DFT results

r2SCAN+rVV10 run on ZrCl4 on a-SiO2 with 2.1 OSiMe3 and 2.1 OH per nm², 0.69 intact molecules per nm² (remark: distant slab atoms move, so it may depend on the cell's size; one small patch, and a learned potential made the glass; the surface is metastable, as it has a lower form) finished: net Bader charge on the adsorbate = -0.08 e, vacuum level shift on adsorption = 0.67 eV
PBEsol + Kubo-Greenwood run on cubic intermetallic IrAl [Pm-3m, no. 221], random distribution of interstitial oxygen, defect-to-lattice-site ratio 2.8:100, frozen ions, orientationally averaged (remark: not checked against measurements; spin-orbit coupling, which is left out, would probably raise it) finished: residual resistivity = 90.9 μΩ cm, residual resistivity per defect concentration = 32 μΩ cm per % of sites
PBEsol on r2SCAN+rVV10 geometries run on anatase TiO2 with 4 Al for Ti and 4 Sb for Ti in 8 formula units, lowest arrangement found, stress-free, space group P2/c, the ideal anatase cell's axes a ≤ b (remark: not checked against measurements) finished: mean Born effective charge of Al along a = 3.42 e, mean Born effective charge of Al along b = 3.42 e, mean Born effective charge of Al along c = 3.03 e, mean Born effective charge of Sb along a = 4.29 e, mean Born effective charge of Sb along b = 4.29 e, mean Born effective charge of Sb along c = 4.74 e
TASK on r2SCAN geometries run on GaAs (F-43m) at 6.25% Ge occupancy of the Ga site (1.4×10²¹ Ge atoms per cm³), periodic neutral impurities, r2SCAN lattice of the undoped host, spin-orbit coupling neglected (remark: the same calculation in HSE06 missed its lab check) finished: rise of the absorption edge (undoped host with as many electrons in rigid bands) = 0.910 eV, optical effective mass (undoped host with as many electrons in rigid bands) = 0.239 m_e, unscreened plasma energy (undoped host with as many electrons in rigid bands) = 2.82 eV
r2SCAN-D4/SMD//B3LYP-D4 run on aq. reaction producing SiF(OH)2(CH2CH3) + SiH3(OH) from Si(OH)2(OSiH3)(CH2CH3) + HF, 1 M undissociated species in pure water, implicit solvent only (remark: checked against only a few measurements; the continuum hydrates HF too weakly) finished: Gibbs energy of reaction at 25 °C = -34.6 kJ/mol
RPBE run on C54-TiSi2, Sn–vacancy complex (SnTi–VTi), minimum-energy geometry along the jump path (remark: a rival form or path lies close; not checked against measurements) finished: lowest principal value of the elastic dipole (positive if it expands the crystal) = 1.4 eV, middle principal value of the elastic dipole (positive if it expands the crystal) = 9.1 eV, highest principal value of the elastic dipole (positive if it expands the crystal) = 13.2 eV
r2SCAN+rVV10//rev-vdW-DF2 run on Ni(CH3CH(CH3)NCHCNCH(CH3)CH3)(iPr-dad) adsorbed on Si-terminated NiSi2(111), iPr-dad: 1,4-diisopropyl-1,4-diazabutadiene (remark: the same calculation in rev-vdW-DF2 missed its lab check) finished: formation energy (against Ni(s), CH4(g), NH3(g) and H2(g)) = 14.40 eV
scalar-relativistic Hartree-Fock run on an isolated pair of neutral H and V atoms, lowest electronic state found, classical scattering by the repulsive part of the potential, by centre-of-mass energy (remark: not checked against measurements) finished: momentum-transfer cross section (at 100 eV) = 0.800 Å², momentum-transfer cross section (at 300 eV) = 0.357 Å², momentum-transfer cross section (at 1000 eV) = 0.114 Å², momentum-transfer cross section (at 3000 eV) = 0.0309 Å²